Compound  Space group  System  Method  Result
ordered Sn<sub>0.25</sub>Si<sub>0.25</sub>Ge<sub>0.5</sub>(110)  Imm2  H-terminated 11.8 Å slab  TASK  ionization energy 4.55 eV
NiPS  Pca2<sub>1</sub>  -  r²SCAN  lattice constant a 5.524 Å; lattice constant b 5.566 Å; lattice constant c 5.502 Å